| Crystal | Symmetry | System | Functional | Result |
|---|---|---|---|---|
| BaPtAl3 | I4mm | (110) surface | r2SCAN | work function 3.2 eV |
| K4Ce3O7(O2) | Cm, monoclinic | - | r2SCAN | shear modulus 29 GPa; Young's modulus 75 GPa |